## a-InZnO (In:Zn = 1:2), O atom (bonded to 1 In and 3 Zn at 1.90 to 2.14 Å), defect-free, melt-quenched sample 3
r2SCAN with semicore states results
remark: such values missed their lab check; a learned potential made the glass; the sign means little, as η is near 1
quadrupole coupling C_Q of ¹⁷O: 1.42 MHz

## a-InZnO (In:Zn = 2:1), O atom (bonded to 4 In; 3.88 Å from the defect) at an O vacancy holding two H (charge 0; as two H on metals; the missing O was bonded to 3 In and 1 Zn; nearest metals In at 2.0 Å, In at 2.1 Å, In at 2.4 Å, Zn at 2.7 Å and In at 3.3 Å)
DFT (r2SCAN) results
remark: such values missed their lab check; a learned potential made the glass; the sign means little, as η is near 1
quadrupole coupling C_Q of ¹⁷O: -1.26 MHz
field-gradient asymmetry η: 0.98